Simulation summary

We ran r2SCAN+rVV10 on a surface Si atom (bonded to 3 O, and to C of the adsorbate; 1.4 Å below the adsorbate-free surface's top heavy atom) beside reacted GaEt3 (split into C4H10Ga (on O) and C2H5 (on Si)) on dried amorphous SiO2, with strained, exposed Si and 1.4 free OH per nm² (coverage 0.69 per nm²) (remark: one small patch, and a learned potential made the glass; the surface is metastable, as it has a lower form; other products may be lower) and found that its min. Si-O bond distance is 1.63 Å, its max. Si-O bond distance is 1.65 Å and its d(Si–C_ads) is 1.85 Å.